First-principles data

At the a mean-field microkinetic model on rev-vdW-DF2 (worse than guessing on published processes) level, an AB-type thermal ALD process for Mo on Mo(110) (A = Mo((CH3)3CN)2(N(CH3)2)2, B = N2H4) (doses: 10 Pa for 2 s then 100 Pa for 10 s, with 5 s purges) (remark: this model missed its lab check; the model has no sink for the precursor's carbon, so any that stays limits growth; saturation is unsure, as dense layers rebuild the surface; no growth of Mo, with solid MoC favoured; that may be false, as this functional puts deposition too far uphill) shows a net Mo growth per cycle (400 °C) of 0.0097 atoms/nm².